Calculated properties

| compound | symmetry | system | theory | remark | result |
|---|---|---|---|---|---|
| an O vacancy with added H near the interface of orthorhombic Hf0.5Zr0.5O2(100) on amorphous SiO2 | - | 3.0 Å into the orthorhombic Hf0.5Zr0.5O2 from interface 1 | HISS | one site in one model; a metastable level in HSE06; the passivant doesn't stay bonded at the defect; a nearby site is lower; a lower state of another sort isn't counted; its depth differs with its charge; the same calculation in HSE06 missed its lab check | Fermi energy, from the orthorhombic Hf<sub>0.5</sub>Zr<sub>0.5</sub>O<sub>2</sub> VBM, at which charge states +3 and +2 are equally stable 5.19 eV |
| Si on Ni's site in amorphous Ni50Zr50 | - | mean over sites | r2SCAN | not checked against measurements; a learned potential made the glass; only 2 sites gave a value; sites were chosen for an easy hop of the host's atom | impurity–vacancy binding energy with a neighboring V_Ni (positive values mean attraction) 0.07 eV; E<sub>m</sub> into a neighbouring V_Ni 0.71 eV |
| β-Ga<sub>2</sub>O<sub>3</sub> | - | Ca–Ge complex (CaGa–GeGa), charge +1, spin 1/2, on the Ga site with 4 O at a mean 1.84 Å and the Ga site with 6 O at a mean 2.00 Å, about C1 symmetry, nucleus: O with 3 Ga at 1.85 to 1.96 Å, 2.74 Å from the atom with the most spin | PBEsol on HSE06 geometries | - | a<sub>iso</sub>(¹⁷O) -5.71 MHz; anisotropic ¹⁷O hyperfine coupling constant b (A∥ = a + 2b) -11.3 MHz; e²qQ/h for ¹⁷O 6.05 MHz; Voronoi spin population of the atom 0.070 electrons |
| monoclinic HfO<sub>2</sub> | - | La–Zr complex (LaHf–ZrHf), charge 0, spin 1/2, about C1 symmetry, nucleus: Hf with 7 O at 2.00 to 2.29 Å, 2.1 Å from the atom with the most spin | r²SCAN on HSE06 geometries | - | Voronoi spin population of the atom -0.012 electrons |
| rutile SnO<sub>2</sub> | P4<sub>2</sub>/mnm, no. 136 | N–Zn complex (NO–ZnSn), charge -2, spin 1/2, about C2v symmetry, nucleus: O with 3 Sn at 2.03 to 2.08 Å, 3.23 Å from the atom with the most spin, mean of 2 alike | HSE06 | - | a<sub>iso</sub>(¹⁷O) 2.72 MHz; anisotropic ¹⁷O hyperfine coupling constant b (A∥ = a + 2b) 0.29 MHz; e²qQ/h for ¹⁷O 6.34 MHz; η<sub>Q</sub> 0.12; Voronoi spin population of the atom -0.003 electrons; l = 1 component of the spin population in the atom's PAW sphere -0.002 electrons |
| hydroxylated m-ZrO<sub>2</sub>(001) surface at a bridging OH coverage of 7.5 nm⁻² | - | band of the O-H stretch of hydrogen-bonded OH bonded to two Zr (4 modes per cell), 1.1 nm² supercell | rev-vdW-DF2 | such values missed their lab check in r2SCAN+rVV10 | harmonic band position averaged over modes with intensities as weights 3367 cm^-1 |
| a-InGaZnO (In:Ga:Zn = 1:4:1) | - | Ga atom (bonded to 5 O; 2.57 Å from the defect) at an O vacancy (charge 0; the missing O was bonded to 1 In, 1 Ga and 1 Zn; nearest metals In at 2.3 Å, Zn at 2.3 Å, Ga at 2.6 Å, Ga at 2.6 Å and Zn at 3.2 Å) | r2SCAN | not checked against measurements; a learned potential made the glass; it may ionize in a larger cell; includes a lasting rearrangement of the glass; with the core hole its sign may differ | ΔE<sub>B</sub>(Ga 1s, initial state) with respect to the pristine-film Ga average -0.23 eV; initial-state ΔBE(Ga 1s) vs. the same atom without the defect -0.16 eV |
| single Pd adatom at an A step (with a square microfacet) of Ir(111) | - | - | PBEsol | - | energy at the lower step edge relative to the terrace -1.051 eV |
| sphalerite ZnTe | - | Pd substitutional on Zn (PdZn) | r²SCAN+rVV10 | this charge state isn't settled | Bader charge of the Pd atom in charge state +1 -0.01 e; Bader charge of the Pd atom in charge state 0 -0.06 e |
| β-Si<sub>3</sub>N<sub>4</sub>(0001) surface with 6.0 NH<sub>2</sub>/nm² and 6.0 NH/nm² | - | reaction N-H* + SiH3Cl → N-SiH3* + HCl (first ligand exchange), 1.50 nm² surface cell | r²SCAN+rVV10 | this method missed its lab check on barriers | barrier height above an intermediate 0.52 eV; ΔE<sub>TS</sub> (vs. separated reactants) 0.00 eV; E<sub>b</sub>,rev from an intermediate state 0.44 eV; overall E<sub>a</sub> (max. rise from any state to a later state, incl. desorption) 0.71 eV |
| cubic Y<sub>2</sub>O<sub>3</sub> | - | Zr–O complex (Zr<sub>Y</sub>–O<sub>i</sub>), most favourable atomic arrangement for each defect charge | HSE06 | not checked against measurements | change in defect formation energy at -1.5% volumetric strain under hydrostatic deformation, charge state -1, Fermi level at the VBM 13 meV; change in defect formation energy at +1.5% volumetric strain under hydrostatic deformation, charge state -1, Fermi level at the VBM -15 meV; formation energy shift for q = -1 at E<sub>F</sub> = E<sub>V</sub> under -2% in-plane biaxial strain on (001), energetically preferred orientation 10 meV; formation energy shift for q = -1 at E<sub>F</sub> = E<sub>V</sub> under +2% in-plane biaxial strain on (001), energetically preferred orientation -59 meV; change in defect formation energy at -1% strain under uniaxial stress along [110] for charge state -1, most favorable orientation, Fermi level at the VBM -28 meV; change in defect formation energy at +1% strain under uniaxial stress along [110] for charge state -1, most favorable orientation, Fermi level at the VBM -37 meV |
| Rh | Fm-3m, no. 225 | cleavage along a (111) plane doped with Mn at Rh sites, Mn coverage 4.0 atoms nm⁻² or 1 per 4 primitive 1×1 cells, no net cell charge, cleavage through a 2.19 Å interlayer gap | PBEsol on rescaled r²SCAN geometries | not checked against measurements | relaxed cleavage energy (sum over both faces) 4.91 J/m2 |
| H-terminated 4H-SiC(000-1), one H per top C atom | - | etch step (*Si)3CH + O(g) → (*Si)3C• + OH(g) (O• taking H), surface unit cell of 0.98 nm² | RPBE//r²SCAN+rVV10 | r2SCAN+rVV10 missed its lab check on barriers; on the hexagonally stacked one of this polytype's two terraces; semilocal DFT tends to lower or remove radicals' barriers; the gas has taken charge in one state, which semilocal DFT tends to put too low | activation energy E<sub>a</sub>, referenced to the adsorbed state 0.01 eV |
| a-InGaZnO (In:Ga:Zn = 1:2:1) | - | Zn atom (bonded to 5 O; 3.26 Å from the defect) at an O vacancy (charge +2; the missing O was bonded to 1 In, 1 Ga and 1 Zn; nearest metals Zn at 2.5 Å, In at 2.8 Å, Ga at 2.9 Å, Ga at 3.2 Å and Zn at 3.3 Å) | r2SCAN | not checked against measurements; a learned potential made the glass; without the cell's charged background, about 0.2 eV higher per unit of positive charge; with the core hole its sign may differ | ΔE<sub>B</sub>(Zn 1s, initial state) with respect to the pristine-film Zn average 0.43 eV; initial-state ΔBE(Zn 1s) vs. the same atom without the defect 0.08 eV |
| a-InGaZnO (In:Ga:Zn = 3:2:1) | - | O atom (bonded to 1 In, 1 Ga and 1 Zn; to 2 In and 2 Zn without the defect; 3.18 Å from the defect) at an O vacancy (charge +2; the missing O was bonded to 1 In and 2 Ga; nearest metals In at 1.9 Å, Ga at 2.2 Å, Ga at 2.7 Å, Ga at 3.4 Å and Ga at 3.5 Å) | r2SCAN | not checked against measurements; a learned potential made the glass; includes a lasting rearrangement of the glass; without the cell's charged background, about 0.2 eV higher per unit of positive charge; with the core hole its sign may differ | ΔE<sub>B</sub>(O 1s, initial state) with respect to the pristine-film O average -0.36 eV; initial-state ΔBE(O 1s) vs. the same atom without the defect -0.36 eV |
| reaction Al(Me-amd)(C2H5)2* → Al(Me-amd)(C2H5)* + C2H5* on Al/Cu-terminated θ-CuAl2(101) | - | Me-amd: N,N'-dimethylacetamidinate | rev-vdW-DF2 | this method puts whole depositions too far uphill | ΔE<sub>rxn</sub> (species adsorbed separately) -0.23 eV |
| hydrogen-terminated silicon (111) with one Si-H bond per top-layer atom | - | etch step (*Si)SiBr3 + H(g) → *Si• + SiHBr3(g) (H• breaking the last Si-Si back bond), 1.15 nm² supercell | r²SCAN+rVV10 | not checked against measurements | energy of reaction for infinitely separated reactants and products -0.84 eV; reaction energy before product desorption (relative to isolated reactants) -1.16 eV; E<sub>des</sub> of the gaseous product 0.32 eV |
| H-terminated Si<sub>0.5</sub>Ge<sub>0.5</sub>(100)-(2×1) with one H per dimer atom | - | etch step (*Si)Si(OH)3 + H2O(g) → *SiH + Si(OH)4(g) (H2O breaking the last Si-Si back bond; once the site has reacted with 2 H2O), on the Si atom starting with three Si–O bonds (1.63, 1.64, 1.64 Å) and one Si–Si bond (2.35 Å), rupture of the 2.35 Å bond, 1.22 nm² per cell | HSE06-D3(BJ)//r²SCAN+rVV10 with a ωB97M-V cluster correction | r2SCAN+rVV10 missed its lab check on barriers; may include the relief of strain in an etched pit; one random arrangement of the alloy | energy barrier for the back reaction from the adsorbed product complex 2.44 eV |
| cubic In<sub>2</sub>O<sub>3</sub> (Ia-3) doped with 1.9×10²¹ cm⁻³ P (6.25% of the In sites) | - | ordered array of neutral impurities, 6 nearest-neighbor O, pure host's r2SCAN lattice, local symmetry 2, spin-orbit coupling neglected | r2SCAN | the same calculation in HSE06 missed its lab check; the host is distorted throughout the cell | electron effective mass from the plasma frequency 0.756 m₀; Drude plasma frequency 2.64 eV |
| interstitial C near the interface of SiO2 on the polar faces of 4H-SiC (model 3) | - | 3.6 Å into the 4H-SiC from interface 2, the C face, (000-1), of 4H-SiC against SiO2, bonded to 1 C + 3 Si at charge +2, bonded to 1 C + 3 Si at charge -2 | r2SCAN | one site in one model; includes a wider rearrangement of the stack; its depth differs with its charge; the same calculation in HSE06 missed its lab check | ε(0/-1) − E<sub>VBM</sub>, 4H-SiC 1.24 eV |
| vapor-phase conversion of Nb(CH<sub>3</sub>O)<sub>5</sub> and Zn(C<sub>2</sub>H<sub>5</sub>)<sub>2</sub> into Nb(C<sub>2</sub>H<sub>5</sub>)(CH<sub>3</sub>O)<sub>4</sub> and Zn(C<sub>2</sub>H<sub>5</sub>)(CH<sub>3</sub>O) by exchange of ligands | - | - | PBE0-D3(BJ) on a saddle from the learned potential OrbMol-v2 | not checked against measurements; DFT didn't confirm this saddle | E<sub>el</sub>(TS) − ΣE_el(isolated reactants) for the singlet path -42.5 kJ/mol |
| Zn in place of one Ni atom 3.4 Å below the ferromagnetic Ni(100) surface | - | - | BEEF-vdW on rescaled rev-vdW-DF2 geometries | the same calculation in rev-vdW-DF2 missed its lab check on pure metals | energy to replace one nickel atom with zinc, using solid zinc and ferromagnetic solid nickel as reservoirs -0.41 eV; energy change on moving the impurity to this site from an equivalent site 5.2 Å below the surface 0.03 eV |
| an extra F atom in amorphous Hf41Si11N48 | - | in one cell, at the highest saddle of the easiest endless path, with nearby atoms Si 1.79, Hf 2.09, N 2.66 Å away, without zero-point energy | PBEsol on rescaled r²SCAN geometries | not checked against measurements; for H in metallic glasses such barriers are mostly above the measured ones; a learned potential made the glass | per-atom permeation barrier relative to gaseous F<sub>2</sub> -2.27 eV; diffusion activation energy E<sub>D</sub> 3.15 eV |
| silicon monovacancy near the interface of HfO<sub>2</sub> with the (001) face of silicon | - | 8.5 Å into the Si from interface 2, the lower (001) face of Si against HfO2, at a site bonded to 4 Si, Fermi level at the VBM of Si, against Si | HSE06 | one site in one model; not checked against measurements | defect formation energy E<sub>f</sub> for q = 0 3.98 eV; defect formation energy E<sub>f</sub> for q = -1 4.76 eV |
| α-cristobalite SiO<sub>2</sub>(101) surface with 4.9 single silanol groups per nm² | - | Sc atom (in C10H10O3Sc; bonded to 6 C, and to 2 O of the surface) of the adsorbed product of the step O-Sc(C5H5)2* + O3 → O-Sc(C5H5)(C5H5O3)* (earlier: ScCp3 binds at O-H and loses Cp as CpH), adsorption density 0.61 nm⁻² | PBEsol ΔSCF on r²SCAN+rVV10 geometries | its lab check passed, but had no case like this; its calibration, in a metal, may not carry over; the product may have lower forms; less sure for a transition metal in a compound | Sc 2p3/2 core-level binding energy (CLBE, from the surface's pre-adsorption vacuum level, aligned to one measured peak) 405.65 eV |
| reactant complex of the gas-phase ligand exchange Rh(EtCp)(CO)2 + AlH3 → RhH(CO)2 + AlH2(EtCp) | - | multiplicity: singlet | ωB97M-V//ωB97X-D3(BJ) | not checked against measurements | enthalpy relative to the separated reactants at 298 K -74.1 kJ/mol |
| gas-phase dissociative electron attachment e⁻ + ScEt2(OH) → ScEt(OH) + C2H5⁻ | - | - | ωB97M-V//ωB97X-D3(BJ) | not checked against measurements | 0 K thermochemical threshold energy 3.08 eV |
| Ta<sub>2</sub>N | P-31m, no. 162 | Os diffusing by the vacancy mechanism, substitutional on the Ta site, paired with V_Ta | PBEsol on r²SCAN geometries | not checked against measurements | solute–vacancy binding enthalpy at 0 K (positive when the pair is bound) 0.59 eV |
| a free-standing (111) film of 6 cation layers cut from polar orthorhombic (Pca21) HfO2 | - | polar axis c, with 1 × (OH⁻ added on the positive face and H⁺ added on the negative face), doped with 1 Si for Hf per 45 Å² cell, dopants in the middle layers | LDA on r²SCAN+rVV10 geometries | not checked against measurements; sensitive to the arrangement of H; its sign can depend on which middle layer the dopants took | change in vacuum-level discontinuity on dopant incorporation (surface with positive polarization charge minus surface with negative polarization charge) 0.32 eV |
| BN | F-43m | Mn on B's site, charge 0, spin 2, about D2d symmetry, nucleus: Mn with 4 N at 1.81 to 1.82 Å, part of the defect and with the most spin | r²SCAN on HSE06 geometries | not checked against measurements; the ground state is unsure | e²Qq/h (⁵⁵Mn) 17.5 MHz |
| ZrHfO<sub>4</sub> | Pc, no. 7 | Ta–H complex (Ta<sub>Hf</sub>–H<sub>i</sub>), polar orthorhombic phase, Hf and Zr in alternate (001) planes, charge -1, spin 1/2, about C1 symmetry, nucleus: O with 1 Ta at 2.12 Å, 2 Zr at 2.19 to 2.23 Å and 1 Hf at 2.26 Å, 2.12 Å from the atom with the most spin | r²SCAN on HSE06 geometries | - | e²qQ/h for ¹⁷O 1.72 MHz; Voronoi spin population of the atom 0.037 electrons |
| amorphous silicon oxycarbide with 9% C and no H (modelled as Si42C10O64) | - | reaction Si-O + HBr → Si-Br + H-O of one molecule with one Si-O bond, at one 1.63 Å bond picked as typical, with the attacked Si bonded to 4 O, and the leaving O to 2 Si at an angle of 134° to the bond | r²SCAN+rVV10 | the glass is a bond-switching model | ΔE<sub>ZPE</sub> (free gas + empty glass → pre-reactive complex) 0.04 eV |